First-principles data

We ran PBEsol on the (111) surface of Sc (Fm$\bar{3}$m) (film 5.4 angstroms in thickness) and found that its near-Fermi-level density of states (DOS, window half-width ≈ 0.2 eV) is 2.848 states/eV per atom.

We ran LDA on the (100) surface of SnPb$_{2}$Ge$_{3}$ (I$\bar{4}$m2) (film 6.7 angstroms in thickness) and found that its near-Fermi-level density of states (DOS, window half-width ≈ 0.2 eV) is 0.392 states/eV per atom.

When the (010) surface of HfFeSi (Pnma) (5.9 Å film) is calculated with PBEsol (remark: doubtful), the near-Fermi-level density of states (DOS, window half-width ≈ 0.2 eV) is 0.989 states/eV per atom.

We ran r²SCAN on a thin (101)-oriented layer of PdZn (roughly 9 Å in thickness, outermost Zn sites occupied by Hg) and found that its near-Fermi-level density of states (DOS, window half-width ≈ 0.2 eV) is 0.275 states/eV per atom.

We ran r²SCAN on a thin (100)-oriented layer of Mn$_{2}$AlSb (slab thickness of about 10 Å, indexed in the ordered cell, Sb atoms nearest the surface replaced with As) and found that its near-Fermi-level density of states (DOS, window half-width ≈ 0.2 eV) is 0.597 states/eV per atom, its spin polarization near E$_{F}$ is -29.98 % and its maximum site-projected spin moment is 3.716 μ_B.

We ran PBE on the (110) surface of alpha-Fe (film 9.9 angstroms in thickness) and found that its near-Fermi-level density of states (DOS, window half-width ≈ 0.2 eV) is 1.150 states/eV per atom, its spin polarization near E$_{F}$ is 21.31 % and its maximum site-projected spin moment is 2.489 μ_B.

We ran PBE+SOC on the (100) surface of PbSn (Pmma) (film 4.7 angstroms in thickness) and found that its near-Fermi-level density of states (DOS, window half-width ≈ 0.2 eV) is 0.880 states/eV per atom.

When Fe$_{3}$Ni (Fm$\bar{3}$m) is calculated with LDA, the near-Fermi-level density of states (DOS, window half-width ≈ 0.2 eV) is 1.271 states/eV per atom, the ⟨v$_{F}$⟩ is 1.939 10⁵ m/s, the spin polarization near E$_{F}$ is -59.14 % and the maximum site-projected spin moment is 2.597 μ_B.

We ran PBE on the (101) surface of Ni$_{2}$B (I4/mcm) (film 4.9 angstroms in thickness) (remark: doubtful) and found that its near-Fermi-level density of states (DOS, window half-width ≈ 0.2 eV) is 0.553 states/eV per atom.

We ran PW91 on the (110) surface of body-centered cubic Au (film 6.9 angstroms in thickness) and found that its near-Fermi-level density of states (DOS, window half-width ≈ 0.2 eV) is 0.296 states/eV per atom.

We ran r²SCAN on the (101) surface of CuO (P4$_{2}$/mmc) (film 15.1 angstroms in thickness) and found that its near-Fermi-level density of states (DOS, window half-width ≈ 0.2 eV) is 0.568 states/eV per atom.

We ran PBEsol on a thin (0001)-oriented layer of Pb (roughly 15 Å in thickness, outermost Pb sites occupied by Sb) and found that its near-Fermi-level density of states (DOS, window half-width ≈ 0.2 eV) is 0.628 states/eV per atom.

We ran RPBE on the (101) surface of SrCo2As2 (I4/mmm) (11.3 Å film) and found that its near-Fermi-level density of states (DOS, window half-width ≈ 0.2 eV) is 0.786 states/eV per atom and its maximum site-projected spin moment is 0.000 μ_B.

We ran WC on a thin (100)-oriented layer of NbSiAs (roughly 10 Å in thickness, outermost As sites occupied by Ge) and found that its near-Fermi-level density of states (DOS, window half-width ≈ 0.2 eV) is 0.536 states/eV per atom.

We ran PBE+D3(BJ) on HfNbS$_{4}$ (P2/m) and found that its near-Fermi-level density of states (DOS, window half-width ≈ 0.2 eV) is 0.391 states/eV per atom.

When the (010) surface of PtCuSn$_{2}$ (Pnnm) (film 3.5 angstroms in thickness) is calculated with PBE, the near-Fermi-level density of states (DOS, window half-width ≈ 0.2 eV) is 0.395 states/eV per atom.

When Ta$_{2}$NbC$_{3}$ (I4/mmm) is calculated with PBE, the near-Fermi-level density of states (DOS, window half-width ≈ 0.2 eV) is 0.287 states/eV per atom.

We ran PBEsol on the (100) surface of rutile WO$_{2}$ (P4$_{2}$/mnm) (film 5.0 angstroms in thickness) and found that its near-Fermi-level density of states (DOS, window half-width ≈ 0.2 eV) is 0.527 states/eV per atom.

When a thin (10$\bar{1}$1)-oriented layer of TiO (approximately 7 Å thick) is calculated with LDA, the near-Fermi-level density of states (DOS, window half-width ≈ 0.2 eV) is 0.571 states/eV per atom.

When the (001) surface of In (I4/mmm) (6.8 Å film) is calculated with WC+SOC (remark: doubtful: the k-mesh, or the interpolation on it, may be too coarse), the near-Fermi-level density of states (DOS, window half-width ≈ 0.2 eV) is 0.437 states/eV per atom.

When the (100) surface of ZrNiSi$_{2}$ (Pmn2$_{1}$) (film 3.8 angstroms in thickness) is calculated with PBEsol (remark: doubtful), the near-Fermi-level density of states (DOS, window half-width ≈ 0.2 eV) is 0.425 states/eV per atom.

When a (111) film of TiH2 (about 10 Å thick) is calculated with MS2, the near-Fermi-level density of states (DOS, window half-width ≈ 0.2 eV) is 0.594 states/eV per atom.

We ran LDA on the (010) surface of Pd$_{2}$SiGe (Pmc2$_{1}$) (film 12.3 angstroms in thickness) and found that its near-Fermi-level density of states (DOS, window half-width ≈ 0.2 eV) is 0.418 states/eV per atom.

We ran PBEsol on the (010) surface of Ta$_{2}$NbP$_{3}$ (Amm2) (film 6.6 angstroms in thickness) (remark: doubtful: the cells may differ in a second way, such as a distortion that only some of them made, so their differences needn't come from the stated change) and found that its near-Fermi-level density of states (DOS, window half-width ≈ 0.2 eV) is 0.569 states/eV per atom.

We ran LDA on the (001) surface of AgCu$_{6}$ (C2/m) (film 11.5 angstroms in thickness) and found that its near-Fermi-level density of states (DOS, window half-width ≈ 0.2 eV) is 0.267 states/eV per atom.

We ran PBEsol on the (100) surface of Mn$_{2}$Sb (P4/nmm) (film 3.9 angstroms in thickness) (remark: not the ground state) and found that its near-Fermi-level density of states (DOS, window half-width ≈ 0.2 eV) is 0.935 states/eV per atom, its spin polarization near E$_{F}$ is -34.24 % and its maximum site-projected spin moment is 3.268 μ_B.

We ran PBEsol on the (001) surface of CoNiSi2 (P21) (13.3 Å film) and found that its near-Fermi-level density of states (DOS, window half-width ≈ 0.2 eV) is 0.479 states/eV per atom.

When the (110) surface of TiMoRe$_{2}$ (Fm$\bar{3}$m) (film 8.8 angstroms in thickness) is calculated with PBEsol, the near-Fermi-level density of states (DOS, window half-width ≈ 0.2 eV) is 0.857 states/eV per atom.

We ran PBEsol on the (110) surface of Ti2AgZn (P4/mmm) (4.0 Å film) and found that its near-Fermi-level density of states (DOS, window half-width ≈ 0.2 eV) is 1.261 states/eV per atom, its spin polarization near E$_{F}$ is -3.38 % and its maximum site-projected spin moment is 0.820 μ_B.

When the (11$\bar{2}$0) surface of WC-type WN (film 8.6 angstroms in thickness) is calculated with PBE, the near-Fermi-level density of states (DOS, window half-width ≈ 0.2 eV) is 0.546 states/eV per atom.

We ran PBE on the (010) surface of MoP$_{4}$ (C2/c) (film 11.1 angstroms in thickness) and found that its near-Fermi-level density of states (DOS, window half-width ≈ 0.2 eV) is 0.500 states/eV per atom.

When the (001) surface of NbPSe (Immm) (film 12.4 angstroms in thickness) is calculated with LDA, the near-Fermi-level density of states (DOS, window half-width ≈ 0.2 eV) is 0.423 states/eV per atom.